First-principles data

r2SCAN meta-GGA predicts that an H atom (of a hydroxyl; nearest O at 0.986 and 1.61 Å; its O has Zn at 1.88 Å (which has 4 O), Zn at 1.98 Å (4 O)) at interstitial H (charge -1; as a hydroxyl; nearest metals Zn at 2.2 Å, Zn at 2.4 Å, Ga at 2.5 Å, Ga at 3.0 Å and Ga at 3.0 Å) in a-Ga-Zn-O (cation ratio Ga:Zn = 1:1) (remark: such values missed their lab check, which had only other elements; a learned potential made the glass; metals trap two of the electrons; includes a lasting rearrangement of the glass) has a ²H QCC (C_Q) of 0.219 MHz and an asymmetry ηQ of the quadrupole coupling tensor of 0.10.

LAK on r²SCAN geometries gives an H atom (of a hydroxyl; nearest O at 0.974 and 2.01 Å; its O has In at 2.11 Å (which has 5 O), In at 2.17 Å (5 O)) at interstitial H (charge -1; as a hydroxyl; nearest metals Ga at 2.5 Å, In at 2.7 Å, In at 2.8 Å, In at 3.2 Å and Ga at 3.2 Å) in amorphous multicomponent oxide with In, Ga and Zn cations in a mole ratio of 1:4:1 (remark: such values missed their lab check, which had only other elements; a learned potential made the glass; metals trap two of the electrons, and in HSE06 such forms are almost never as stable as charge +1) a ²H QCC (C_Q) of 0.268 MHz and an asymmetry ηQ of the quadrupole coupling tensor of 0.09.

HSE06 on r²SCAN geometries predicts that an H atom (of a hydroxyl; nearest O at 1.011 and 1.56 Å; its O has Ga at 1.90 Å (which has 4 O), Zn at 2.04 Å (4 O), Zn at 2.26 Å (5 O)) at interstitial H (charge +1; as a hydroxyl; nearest metals Zn at 2.3 Å, Zn at 2.5 Å, Ga at 2.6 Å, Zn at 2.8 Å and Zn at 2.9 Å) in amorphous Ga-Zn oxide (Ga:Zn = 1:2) (remark: such values missed their lab check, which had only other elements; a learned potential made the glass) has a ²H QCC (C_Q) of 0.165 MHz and an asymmetry ηQ of the quadrupole coupling tensor of 0.05.

r2SCAN meta-GGA predicts that an H atom (neighbours Zn at 1.54 Å (which has 3 O), In at 2.20 Å (5 O); nearest O at 2.34 and 2.42 Å) at an O vacancy with one H 3.6 Å away (charge -1; as H on metal; the missing O was bonded to 1 In, 2 Ga and 1 Zn; the metals nearest to the vacant site are Ga at 1.3 Å, In at 1.7 Å, Zn at 2.7 Å, Ga at 3.1 Å and Zn at 3.3 Å) in amorphous multicomponent oxide with In, Ga and Zn cations in a mole ratio of 2:1:3 (remark: such values missed their lab check, which had only other elements; a learned potential made the glass; metals trap two of the electrons, and in HSE06 such forms are almost never as stable as charge +1) has a ²H QCC (C_Q) of 0.068 MHz and an asymmetry ηQ of the quadrupole coupling tensor of 0.23.

HSE06 on r²SCAN geometries predicts that an H atom (neighbours Zn at 1.72 Å (which has 4 O), In at 1.96 Å (5 O); nearest O at 2.58 and 2.58 Å) at an O vacancy with one H 4.4 Å away (charge +1; as H on metal; the missing O was bonded to 2 Ga and 1 Zn; the metals nearest to the vacant site are Ga at 1.8 Å, Ga at 2.0 Å, Zn at 2.7 Å, Zn at 2.9 Å and Zn at 3.2 Å) in amorphous InGaZnO4 (cooled at 3 K/ps) (remark: such values missed their lab check, which had only other elements; a learned potential made the glass) has a ²H QCC (C_Q) of 0.037 MHz and an asymmetry ηQ of the quadrupole coupling tensor of 0.62.

r2SCAN meta-GGA predicts that an H atom (neighbours Zn at 1.62 Å (which has 3 O), In at 1.90 Å (5 O); nearest O at 2.72 and 2.77 Å) at an O vacancy holding one H (charge +1; as H on metal; the missing O was bonded to 2 In and 1 Zn; nearest metals Zn at 1.9 Å, In at 2.2 Å, In at 2.6 Å, Zn at 2.7 Å and In at 3.3 Å) in a-In-Zn-O (cation ratio In:Zn = 5:1) (remark: such values missed their lab check, which had only other elements; a learned potential made the glass; includes a lasting rearrangement of the glass) has a ²H QCC (C_Q) of 0.068 MHz and an asymmetry ηQ of the quadrupole coupling tensor of 0.36.

r2SCAN meta-GGA gives an H atom (neighbours Ga at 1.53 Å (which has 4 O); nearest O at 2.72 and 2.86 Å) at an O vacancy holding two H (charge 0; as two H on metals; the missing O was bonded to 2 In and 1 Ga; nearest metals Ga at 1.9 Å, Ga at 2.7 Å, In at 2.9 Å, Ga at 3.2 Å and In at 3.3 Å) in a-In-Ga-O (cation ratio In:Ga = 1:2) (remark: such values missed their lab check, which had only other elements; a learned potential made the glass) a ²H QCC (C_Q) of 0.080 MHz and an asymmetry ηQ of the quadrupole coupling tensor of 0.02.

HSE06 on r²SCAN geometries gives an H atom (neighbours In at 1.78 Å (which has 4 O), In at 2.02 Å (5 O); nearest O at 2.70 and 2.85 Å) at an O vacancy holding one H (charge +1; as H on metal; the missing O was bonded to 3 In; nearest metals In at 2.0 Å, In at 2.3 Å, In at 3.4 Å, In at 3.6 Å and In at 3.8 Å) in a-In-Zn-O (cation ratio In:Zn = 2:1) (remark: such values missed their lab check, which had only other elements; a learned potential made the glass) a ²H QCC (C_Q) of 0.058 MHz and an asymmetry ηQ of the quadrupole coupling tensor of 0.35.